Calculated properties

Within r²SCAN, the (0001) surface of Zr2Cu2Zn15 (space group R-3m) is found to have a surface energy of 1.24 J/m². Hf11N12 (space group #166) was studied in r²SCAN, where its formation energy equals -1.87 eV per atom. In experiments on Ba2TiO4 (P21/c), the density is 5.3 g/cm³ (pycnometric). Within PBEsol, beta-barium orthotitanate is found to have a density of 5.29 g/cm³ and an energy above competing phases of -10 meV/atom. The (0001) surface plane of Mo2Tc2C3 (space group #194) was studied in PBEsol, where its surface energy equals 3.43 J/m².